1. Cs2C14Te3 (#2): r2SCAN+rVV10 density 3.48 g/cm³, energy above competing phases 54 meV/atom, cohesive energy 6.35 eV/atom, states at Fermi level 0.13 per eV per atom
2. KNaTlGaF6 (#131), (101) face: DFT (r2SCAN) surface energy 0.5 J/m²
3. HfTi2C3 (hafnium titanium carbide) (#164): DFT (r2SCAN) shear modulus 189 GPa, Young's modulus 453 GPa
4. D03 Fe3Co (#225): DFT (r2SCAN) bulk modulus 203 GPa
5. Mg23Cd7AuGaO32 (Cm): r2SCANh net moment 0.0 μB per atom
6. Sc3Zr7Pt7Au3Pb7Sn3 (R3m): r2SCAN+rVV10 density 11.28 g/cm³, energy above competing phases 18 meV/atom, cohesive energy 5.57 eV/atom
7. NiPd4Pt2 (I4/mmm): DFT (r2SCAN) density 14.32 g/cm³, energy above competing phases 1 meV/atom, cohesive energy 4.70 eV/atom, states at Fermi level 1.04 per eV per atom
8. Nb3I7 (niobium iodide) (#64): r2SCAN+rVV10 density 5.56 g/cm³, energy above competing phases 16 meV/atom, cohesive energy 3.67 eV/atom
9. ordered K0.25Na1.75BaMgP2O8 (#1): DFT (r2SCAN) volume 12 Å³ per atom
10. Ba16Hf8S35 (barium hafnium sulfide) (#1): r2SCAN+rVV10 energy of formation -2.1 eV per atom
11. RbGe4BSe10 (#82): r2SCAN+rVV10 volume 34 Å³ per atom
12. CdBeSiS4 (#82), (103) face: r2SCAN+rVV10 (remark: may be polar) surface energy 0.8 J/m²
13. InAsO4 (P21/c): r2SCAN+rVV10 electrons' distance to the next band at their edge 3.12 eV, holes' least distance to the next band, among the states near their edge 0.00 eV, hole mass in the lightest direction 2.09 mₑ, hole mass in the heaviest direction 10.67 mₑ, distance from the holes' edge to the other spin's 0.00 eV, holes' distance to the next band at their edge 0.12 eV
14. Ru8H (ruthenium hydride) (#2): DFT (r2SCAN) calculated band gap 0.0 eV
15. LiMgNi3Al2 intermetallic (#107): DFT (r2SCAN) energy of formation -0.4 eV per atom
16. LiGd2SiB3O10 (#7): DFT (r2SCAN) energy of formation -3.1 eV per atom
17. Na4Mn11O24 (sodium manganese oxide) (#12): r2SCAN+U mean surface energy of the equilibrium shape 0.65 J/m², share of the equilibrium shape on its main form of face 62 %, flatness of the equilibrium shape 3.52, elongation of the equilibrium shape 1.01, sphericity of the equilibrium shape 0.70, formation energy of a 5 nm particle -1.811 eV per atom
18. Mg10(CN2)9BrCl (#156): r2SCAN+rVV10, for its lowest face surface energy 0.13 J/m²
19. In2SbSe2 (#12), (20-1) face: r2SCAN+rVV10 surface energy 0.5 J/m²
20. ErCoSi (Pnma), (101) surface: RPBE adsorption energy of whole N2 in RPBE -0.98 eV
21. Hf2MnIr intermetallic (#38), (013) face: DFT (r2SCAN) surface energy 1.9 J/m²
22. Nb2WRe5N12 (niobium tungsten rhenium nitride) (#150): DFT (r2SCAN) energy of formation -0.4 eV per atom
23. TlPaO3 (thallium protactinium oxide) (#221): DFT (r2SCAN) density 9.57 g/cm³, energy above competing phases -44 meV/atom, cohesive energy 6.34 eV/atom
24. YRhO3 (yttrium rhodium oxide) (#62), (210) face: DFT (r2SCAN) surface energy 2.0 J/m²
25. Ta2Mo2C3 (tantalum molybdenum carbide) (#12): DFT (r2SCAN) bulk modulus 247 GPa
26. ordered BeSe0.5S0.5 (#156): hybrid DFT (HSE06) calculated least direct gap 5.13 eV, density 3.42 g/cm³, energy above competing phases 26 meV/atom
27. LiTa2S6 (lithium tantalum sulfide) (#162), (21-30) face: r2SCAN+D4 ionization potential 6.0 eV
28. Mn5Al8 intermetallic (#87), non-spin-polarized: DFT (r2SCAN) volume 13 Å³ per atom
29. Na2Sr3NdCuZn4Si5 (#160): r2SCAN+rVV10 bulk modulus 44 GPa
30. ordered BaTe1.5Se1.5 (#8): DFT (r2SCAN) shear modulus 20 GPa, Young's modulus 50 GPa
31. TlAgW2O8 (thallium silver tungsten oxide) (#13): hybrid DFT (HSE06) volume 13 Å³ per atom
32. calcite-type AlBO3 (R-3c): r2SCAN+rVV10 energy of formation -3.0 eV per atom